Computed values

Within transition-state theory on rev-vdW-DF2//r²SCAN+rVV10, the reaction [C4H9O3P]H* + Ru(EtCp)2 → [C4H9O3P]Ru(EtCp)* + EtCpH (Ru(EtCp)2 = bis(ethylcyclopentadienyl)ruthenium) at a full inhibitor layer of butylphosphonic acid (bound by BuPO3H2 + OH* → PC4H10O3* + H2O; 3.4 per nm²) on amorphous SiO2 with 4.1×10¹⁴ OH/cm² (lateral cell area 1.45 nm², under 10 Pa of gas) (remark: not checked against measurements; an upper limit; assumes that the by-product leaves freely; from a constrained structure, not a true saddle; one patch of a glass that a learned potential made; the final products' energy is unknown; the slab has a lower form; with estimated vibrations) is found to have a base-10 logarithm of the per-site net rate in s⁻¹ at 150 °C, assuming no competing reactions of -31.7, a base-10 logarithm of the per-site net rate in s⁻¹ at 250 °C, assuming no competing reactions of -26.3 and a base-10 logarithm of the per-site net rate in s⁻¹ at 350 °C, assuming no competing reactions of -22.6.